4H-carborundum, at 15 GPa
functional: PET-OMAD-S (machine-learned potential)
direction-averaged lattice contribution to the thermal conductivity at 300 K: 641.1 W/(m K)
κL perpendicular to c at 300 K: 694.0 W/(m K)
lattice thermal conductivity parallel to c (300 K): 535.3 W/(m K)
average lattice thermal conductivity of the isotopically pure crystal at 300 K: 740.6 W/(m K)
experimental value: SiC (4H, P63mc) at ambient pressure: thermal conductivity = 490 W/(m K) (300 K), thermal conductivity = 471 W/(m K) (single crystal, in the basal plane, 300 K, semi-insulating), thermal conductivity = 324 W/(m K) (single crystal, along c, 300 K, semi-insulating)

aluminium diboride (AlB₂) (space group P6/mmm), +0.5% uniaxial strain along [0001]
functional: DFT (r2SCAN)
atomic volume: 8.5 Å^3/atom

Cd3ZnS3Te (space group Pm), -0.5% biaxial strain in the (010) plane
functional: DFT (r2SCAN)
lowest zone-centre optic mode frequency (negative when imaginary): 41.32 cm^-1

NbPt (space group P4/mmm)
functional: PBEsol+SOC
mean density of states in a window of roughly ±0.2 eV centred on EF: 0.595 states/eV per atom

CdSnTeO₆ (space group P312)
functional: SevenNet-l3i5 (machine-learned potential)
remark: without LO-TO splitting
maximum zone-center phonon frequency (no LO-TO splitting): 639 cm^-1

Ba₃Lu₄O₉ (space group R3), +2.4% biaxial strain in the (10-10) plane, other dimensions held
functional: DFT (r2SCAN)
mean nearest-neighbor separation: 2.304 Å
shortest O–neighbor distance in the first coordination shell: 2.173 Å
longest O–neighbour distance in the first coordination sphere: 2.414 Å

MgHg₂Zn₂Se₅ (space group Imm2)
functional: MVS
directionally averaged hole effective mass (harmonic mean): 0.429 m0

magnesium selenate (MgSeO₄) (space group Cmcm), on the lattice of MgMoO4
functional: hybrid DFT (HSE06)
theoretical Eg: 4.93 eV